First-principles data

PBE+D3 run on In₂Ga₃AlAs₃P₃ [P1, no. 1] (remark: doubtful: it includes the strain energy of another functional's geometry) finished: E_form = -0.36 eV atom⁻¹